Calculated properties

We ran PBEsol on HSE06 geometries on lanthanum-site aluminum in hexagonal La2O3 in P-3m1 (charge -1, spin 1/2, about Cs symmetry, nucleus: La with 7 O at 2.34 to 2.77 Å, 4.09 Å from the atom with the most spin, mean of 2 alike) (remark: hardly checked against measurements for such a metal; the cell is far too small for this state; the orbital term is left out, and may be large; the isotropic part lacks core polarization) and found that its A_iso(¹³⁹La) is 14.1 MHz and its anisotropic HF constant b of ¹³⁹La (defined by A∥ = a + 2b) is -0.24 MHz.